| Compound | Space group | System | Method | Minimum F-Si bond distance at the defect site [Å] |
|---|---|---|---|---|
| 4H-SiC | P63mc | F on C's site next to Sc on Si's site, 4H polytype, charge +2, C1 symmetry | PBEsol at r2SCAN's lattice | 1.954 |